First-principles data

Task: estimate the r²SCAN+D4 result for a trigonal Bi4GeSe7(10-13) slab [#164].
Answer: surface energy 0.41 J/m2

Task: estimate the HSE06 hybrid DFT result for MgZnTeS [R3m].
Answer: calculated band gap 2.42 eV